Simulation summary

We ran PBEsol+SOC on tetragonal TaTiC2 in P4/mmm and found that its plasma energy is 6.2 eV, its root mean square Fermi speed is 0.73 ×10⁶ m/s, its states of both spins at Fermi level is 0.29 per eV per atom, its electron phonon coupling lambda is 0.48, its transport electron phonon coupling is 0.60 and its phonon energy below which half of the transport coupling lies is 34 meV.

When tetragonal germanium phosphide in I4mm is calculated with r2SCAN meta-GGA, the plasma energy is 8.2 eV, the root mean square Fermi speed is 1.52 ×10⁶ m/s, the states of both spins at Fermi level is 0.20 per eV per atom, the electron phonon coupling lambda is 0.36, the transport electron phonon coupling is 0.41 and the phonon energy below which half of the transport coupling lies is 27 meV.

When Cu6AlGe in Pmm2 is calculated with r2SCAN meta-GGA, the plasma energy (a) is 8.3 eV, the plasma energy (b) is 7.0 eV and the plasma energy (c) is 6.6 eV.

When tetragonal Os2ThSi2 in I4/mmm is calculated with r2SCAN meta-GGA, the plasma energy (a) is 3.5 eV and the plasma energy (c) is 5.6 eV.